According to DFT-r2SCAN, a Ga atom (bonded to 4 O; 2.93 Å from the defect) at an O vacancy holding two H (charge +2; as one H on metal and a hydroxyl; the missing O was bonded to 2 Ga and 1 Zn; nearest metals Ga at 1.7 Å, Ga at 1.9 Å, Zn at 2.3 Å, Zn at 2.7 Å and Ga at 3.4 Å) in Ga-Zn-O in the amorphous phase (Ga:Zn at. ratio 1:1) (remark: not checked against measurements; a learned potential made the glass; without the cell's charged background, about 0.2 eV higher per unit of positive charge; with the core hole its sign may differ) has a ΔEB(Ga 1s, initial state) with respect to the pristine-film Ga average of -0.06 eV and a Ga 1s binding energy shift in the initial-state approximation, relative to the same atom without the defect of 0.04 eV.

According to DFT-r2SCAN, near-interfacial O_i defect in an a-Al2O3/a-SiO2 stack (at a depth of 4.7 Å in amorphous Al2O3 from interface 1, bonded to 2 Al + 1 O for q = +1 and to 3 Al for q = -2) (remark: one site in one model; the glass itself may hold the carrier; includes a wider rearrangement of the stack; the defect moves or rebonds away from this site; not converged with the cell's size; its depth differs with its charge; the same calculation in HSE06 missed its lab check) has a defect level (0/-2) above EV of a-Al2O3 of 0.97 eV.